ordered Sr0.5Ca0.5P (space group P-62m), substitutional S on the P site (S_P), 4h position, fractional coordinates 1/3, 2/3, 0.31; r2SCAN+rVV10 with HSE06 band edges; transition level ε(0/-) measured from the VBM 0.35 eV; transition level ε(0/-) measured down from the CBM 0.78 eV